Computed values

Task: estimate the HSE06 hybrid DFT result for Al3ScSe4Te2 in C2.
Answer: V/N 25 Å³/atom

Task: estimate the r2SCAN meta-GGA result for Fe3NbO14Si2Sr3 in P321 (remark: not the ground state).
Answer: theoretical largest spacing between adjacent energy levels near the Fermi level 1.816 eV and theoretical energy gap between occupied and unoccupied states 1.816 eV

Q: What does r2SCAN+D3(BJ) give for a two-dimensional crystal of Nb2RhS6 in C2/m (2 ML)?
A: The theoretical Eg is 0.0 eV.

Q: What does DFT-LDA give for Hf2Ir6B in Fm-3m?
A: The mean density of states in a window of roughly ±0.4 eV centred on EF is 0.378 states/eV per atom.

Task: estimate the HSE06 hybrid DFT result for Ba2Ca4Sr3 in C2/m.
Answer: mean density of states in a window of roughly ±0.4 eV centred on EF 1.066 states/eV per atom

Q: What does MS0 give for BaBiO4Sb in C2/m?
A: The direction-averaged hole mass mh (harmonic mean) is 1.334 m_e.

Task: estimate the EAM (force field) result for the (110) face of FeNi4Pd in C2/m (film thickness 12.8 Å).
Answer: surface energy γ 1.9 J/m^2

Task: estimate the DD-r2SCANH result for hafnium on the titanium site in GeO8TiZr2 in C222 (substitution level 1/4).
Answer: theoretical largest spacing between adjacent energy levels near the Fermi level 5.345 eV and theoretical energy gap between occupied and unoccupied states 5.345 eV

Q: What does HSE06 hybrid DFT give for the (100) face of Ag2Au in Immm (film thickness 10.0 Å) (remark: doubtful: it includes the strain energy of another functional's geometry)?
A: The surface energy γ is 1.0 J/m^2.

Q: What does r2SCAN+SOC give for Cu substituting for Pt in ZrPt2Ag in I4/mmm (1 in 16) (remark: doubtful: it includes the strain energy of another functional's geometry)?
A: The substitutional energy is 1.4 eV.

Q: What does HSE06 hybrid DFT give for the (11-20) face of CHfNbSn in P-3m1 (film thickness 8.2 Å)?
A: The mean density of states in a window of roughly ±0.2 eV centred on EF is 0.401 states/eV per atom.

Q: What does BLYP give for the (11-20) face of Be2MgP2 in P-3m1 (film thickness 9.1 Å) (remark: doubtful: it includes the strain energy of another functional's geometry)?
A: The surface energy γ is 0.6 J/m^2.

Task: estimate the PET-OMat-S (machine-learned potential) result for CuGaN2Ti4 in P-6m2.
Answer: polycrystalline shear modulus in the Voigt-Reuss-Hill approximation 81.75 GPa, E_VRH 206.8 GPa, elastic constant C11 270.1 GPa, elastic constant C12 82.48 GPa, elastic constant C13 91.73 GPa and elastic constant C33 247.0 GPa

Q: What does r2SCAN meta-GGA give for a neutral vacant fluorine site (7-fold site) in Ba4CaF10 in I4/m (30 atoms per supercell)?
A: The net spin magnetic moment per cell is 1 Bohr magnetons and the maximum local spin moment is 0.042 Bohr magnetons.

Task: estimate the HSE06+D3 result for a sheet of Sn5S6Se4 in C2/m (1 layer).
Answer: ionisation energy 6.8 eV

Q: What does r2SCAN meta-GGA give for zinc on the aluminum site in AlCrF6 in P-31c (substitution level 1/6)?
A: The substitutional energy is 6.7 eV.

Task: estimate the revPBE0 result for RbCsAu4As2 in F222.
Answer: theoretical Eg 2.2 eV

Q: What does DFT-LDA give for the (11-20) face of LiLuSTe in P3m1 (film thickness 8.2 Å)?
A: The EA is 3.4 eV.

Task: estimate the GAM result for the (10-10) face of Ca3Ge2In3Pd in P-62m (film thickness 12.6 Å) (remark: doubtful: it includes the strain energy of another functional's geometry).
Answer: surface energy γ 0.6 J/m^2

Task: estimate the r2SCAN+SOC result for a neutral vacant niobium site (site 2 of 2) in Nb6O in C2/m (28 atoms per supercell).
Answer: mean density of states in a window of roughly ±0.4 eV centred on EF 0.721 states/eV per atom

Q: What does HSE06 hybrid DFT give for a neutral N interstitial in HfPd9Bi2 in P4/mmm (24-atom cell)?
A: The mean density of states in a window of roughly ±0.4 eV centred on EF is 0.348 states/eV per atom.

Task: estimate the HSE06+D3 result for In2Al5GaTe4S4 in Cm.
Answer: V/N 27 Å³/atom

Task: estimate the r2SCAN meta-GGA result for a (10-10) surface slab of Fe2Ge (thickness ~11 Å, Co replacing the outermost Fe atoms).
Answer: magnetization M 1.5 μB per atom

Task: estimate the r2SCAN meta-GGA result for the (11-20) surface of SnSi3C2Ge2 in P3m1 (3.6 Å film).
Answer: EA 4.0 eV

Q: What does r2SCAN+SOC give for a neutral carbon interstitial defect in PRhTa in P31m (27 atoms per supercell) (remark: doubtful: the average over energy may be far from the value at the Fermi level itself, and can even change the other way)?
A: The mean density of states in a window of roughly ±0.4 eV centred on EF is 0.421 states/eV per atom.

Q: What does r2SCAN meta-GGA give for a neutral vacant aluminum site (site 2 of 3) in Al5Ru6Ti in I4/mmm (24 atoms per supercell)?
A: The average outward displacement of the defect's nearest neighbors is -0.061 angstrom and the maximum host-atom displacement is 0.097 angstrom.

Q: What does r2SCAN meta-GGA give for CoLaSr in Cmcm?
A: The cell parameter a is 4.033 angstrom, the b is 25.13 angstrom, the c-axis lattice parameter is 3.991 angstrom, the crystallographic density Dx is 4.688 g/cc, the average nearest-neighbor distance is 3.052 angstrom and the closest atom–atom distance is 2.250 angstrom.

Q: What does HSE06+D3 give for Hf2S2Se4Zr in C2/m?
A: The average layer-to-layer distance is 6.260 angstrom.

Task: estimate the HISS result for tellurium on the chlorine site in Cl2PdSe6 in P2_1/c (12.5% Te substitution).
Answer: theoretical energy gap between occupied and unoccupied states 1.092 eV, net spin magnetic moment per cell 1 Bohr magnetons and maximum local spin moment 0.395 Bohr magnetons

Q: What does PET-MAD-S 1.6 (machine-learned potential) give for hafnium on the titanium site (next to 6 Al and 6 Ti) in AlTi in Pmma (substitution level 1/16)?
A: The substitutional energy is 0.3 eV.

Task: estimate the DFT-LDA result for the (0001) face of OSn2Ti6 in P-3m1 (film thickness 18.9 Å) (remark: doubtful: it includes the strain energy of another functional's geometry).
Answer: surface energy γ 2.1 J/m^2

Task: estimate the DFT (PBEsol) result for Zn substituting for Fe in Fe2AlGe in P4/mmm (1 in 16) (remark: doubtful: two programs disagree under PBEsol).
Answer: net spin magnetic moment per cell 0.000 Bohr magnetons